Computed values

dinickel silicide (Ni₂Si) (Pnma, No. 62), (001) surface, 14.0 Å slab by GGA-PBEsol => mean distance to the nearest neighbour 2.290 Å, distance between the film's outermost nuclei 12.88 Å, shortest distance between two atoms 2.178 Å
SnZrSe₄ (P2/m, No. 10), sheet, number of layers: 3 by PBE+D3(BJ) => mean distance to the nearest neighbour 2.695 Å, height between the outermost atoms 15.35 Å, mean spacing of the layers 6.068 Å
CoTaSb (F4̄3m, No. 216), (110) surface, 8.4 Å slab by GGA-PBE => mean distance to the nearest neighbour 2.482 Å, distance between the film's outermost nuclei 6.843 Å, shortest distance between two atoms 2.393 Å
WNbTe₄ (Pmn2₁, No. 31), sheet, number of layers: 4 by PBE+D3(BJ) => mean distance to the nearest neighbour 2.755 Å, height between the outermost atoms 23.96 Å, mean spacing of the layers 6.594 Å
Mo2C (Pbcn), (010) surface, 12.0 Å film by GGA-PBEsol => mean distance to the nearest neighbour 2.069 Å, distance between the film's outermost nuclei 10.62 Å, shortest distance between two atoms 2.015 Å
molybdenum monoarsenide (MoAs), (001) film, ca. 10 Å thick, outermost molybdenum exchanged for iron by GGA-PBE => mean distance to the nearest neighbour 2.452 Å, height between the outermost atoms 7.796 Å, distance from a replaced site to the nearest atom of the rest of the film 2.362 Å
RbAuO2 (Cmcm), (100) surface, 7.1 Å film by GGA-PBEsol => mean distance to the nearest neighbour 2.177 Å, distance between the film's outermost nuclei 4.626 Å, shortest distance between two atoms 2.004 Å
ordered Sc₀.₇₅In₀.₂₅N (P2₁/m, No. 11), (010) surface, 8.1 Å slab by GGA-PBE => mean distance to the nearest neighbour 2.140 Å, distance between the film's outermost nuclei 6.564 Å, shortest distance between two atoms 2.042 Å
HfSnO4 (C2/m), (100) surface, 10.5 Å film by r²SCAN => mean distance to the nearest neighbour 2.044 Å, distance between the film's outermost nuclei 8.741 Å, shortest distance between two atoms 2.029 Å
orthorhombic tridymite (silica) (C222₁, No. 20), (110) surface, 4.4 Å slab by GGA-PBE => mean distance to the nearest neighbour 1.638 Å, distance between the film's outermost nuclei 2.289 Å, shortest distance between two atoms 1.617 Å
WGeSi (I4mm), (110) surface, 7.0 Å film by GGA-PBE => mean distance to the nearest neighbour 2.555 Å, distance between the film's outermost nuclei 5.127 Å, shortest distance between two atoms 2.500 Å
molybdenum(VI) oxide (MoO₃) (Cmcm, No. 63) by GGA-PBEsol (remark: doubtful) => mean distance to the nearest neighbour 1.772 Å, lattice constant c 7.314 Å
lithium hexafluorohafnate (Li₂HfF₆) (P3̄1m, No. 162), (112̄0) surface, 10.1 Å slab by GGA-PBE => mean distance to the nearest neighbour 1.930 Å, distance between the film's outermost nuclei 9.373 Å, shortest distance between two atoms 1.709 Å
Bh-ordered PtCo, (112̄0) surface, 6.7 Å slab by GGA-PBEsol => mean distance to the nearest neighbour 2.464 Å, distance between the film's outermost nuclei 5.309 Å, shortest distance between two atoms 2.365 Å
VZrN₂ (R3̄m, No. 166), (101̄0) surface, 5.4 Å slab by r²SCAN => mean distance to the nearest neighbour 2.016 Å, distance between the film's outermost nuclei 4.609 Å, shortest distance between two atoms 1.863 Å
PdCoFe₂ (P4/mmm, No. 123), (110) surface, 7.6 Å slab by GGA-PBEsol => mean distance to the nearest neighbour 2.423 Å, distance between the film's outermost nuclei 5.786 Å, shortest distance between two atoms 2.341 Å